First-principles data

According to transition-state theory on r²SCAN+rVV10, the reaction O-H* + RuO4 → O-RuO3(OH)* at a full inhibitor layer of (dimethylamino)trimethylsilane (bound by SiMe3(NMe2) + H* → SiC3H9* + C2H7N; 2.8 per nm²), less one molecule per cell, on a-SiO2 slab with 4.1 surface OH per nm² (lateral cell area 1.45 nm², under 10 Pa of gas) (remark: not checked against measurements; one patch of a glass that a learned potential made; the product can fall back, so it assumes a further step that takes 1 s; the slab has a lower form; with estimated vibrations) has a log10 of the net rate per site in s⁻¹, ignoring competing reactions (150 °C) of -20.7, a log10 of the net rate per site in s⁻¹, ignoring competing reactions (250 °C) of -19.1 and a log10 of the net rate per site in s⁻¹, ignoring competing reactions (350 °C) of -17.9.